Cl on the P site (Cl_P) (4-fold site) in tetragonal Pd4Sr2P3 (I-4m2, #119) (1 of 15 replaced) was studied in MACE-MPA-0 (machine-learned potential), where its substitutional energy equals 0.4 eV.